Q: What does GGA-PBEsol give for In4NPAs2 (space group R3m)?
A: The density is 5.638 g/cm^3, the average nearest-neighbor distance ⟨d_NN⟩ is 2.434 Å, the unit cell dimension a is 4.067 Å, the c lattice constant is 40.35 Å and the average first-shell bond length around the In site is 2.504 Å.

Task: estimate the r²SCAN result for BC8 elemental tin.
Answer: DOS near E_F (about ±0.2 eV) 0.214 states/eV per atom

Task: estimate the LDA result for a 2D sheet of antimony(III) sulfide (+1.2% uniaxial strain along a shortest lattice vector).
Answer: energy relative to the unstrained structure 0.877 meV/atom and uniaxial stress (tension positive) 0.922 N/m

Q: What does GGA-PBEsol give for ordered Mg0.75Cd0.25O (space group Pm-3m) (+2% biaxial strain in the (110) plane)?
A: The density is 4.744 g/cm^3, the average nearest-neighbor distance ⟨d_NN⟩ is 2.207 Å, the shortest bond length from O to its first coordination sphere is 2.207 Å, the longest center-to-vertex distance in the O coordination polyhedron is 2.242 Å and the lattice strain perpendicular to the (110) planes is -1.220 %.